Formula  Space group  Case  measured  Theory  Remark  Result
monoclinic ordered In₀.₂₅Ga₀.₂₅Al₀.₅As₀.₂₅P₀.₅Sb₀.₂₅  Pm, no. 6  +0.75% shear strain between [001] and [010]  -  WC  -  strain energy 0.120 meV/atom; tangential stress 0.208 GPa
A-type Sc₂O₃  -  -  -  DFT (PBE)  doubtful: the cell is unstable against strain in DFT  C11 278.5 GPa; C12 158.4 GPa; C13 121.2 GPa; C33 193.4 GPa; C44 85.93 GPa
cubic Mg₂Sn  -  at 6 GPa  Mg2Sn (antifluorite, Fm-3m) at ambient pressure: density 3.53 g/cm³; Mg2Sn (cF12, Fm-3m) at ambient pressure: a = 6.76 Å  r2SCAN meta-GGA  -  unit-cell parameter a 6.521 Å; crystallographic density Dx 4.009 g/cm³; mean nearest-neighbour (NN) spacing 2.824 Å; distance from tin to the closest atom in its first coordination shell 2.824 Å; maximum first-shell Sn–neighbour separation r_max 2.824 Å; dilatation ΔV/V -9.854 %
Ni3CuIn2  P-6m2  at 3 GPa  -  DFT (PBEsol)  -  density of states within about 0.2 eV of the Fermi energy 0.512 states/eV per atom